First-principles data

| Crystal | Case | Theory | Remark | Result |
|---|---|---|---|---|
| clean Si(001)-2×1 | band of the bend of SiH bonded to three Si (2 modes per cell) at the reacting site after the step Si2H6(g) → Si2H5* + H* (at the two atoms of one dimer (bare Si and bare Si)), 2.4 nm² cell | GGA-PBEsol | the product may have lower forms | ω_harm (intensity-weighted mean) 581 cm-1 |
| amorphous SiO2 surface model (OH coverage = 4.1 nm⁻²) | band of the rock of CH3 bonded to C (mixed with the C-C stretch of CH2 bonded to C and Si; the lower in wavenumber of 2 such; one mode per cell) at the reacting site after the step O-H* + Si(nPr)Cl3 → O-Si(nPr)Cl2* + HCl, 1.5 nm² surface cell | r2SCAN+rVV10 | such values missed their lab check in r2SCAN+rVV10; one small patch, and a learned potential made the glass; the product may have lower forms | harmonic wavenumber 908 cm-1 |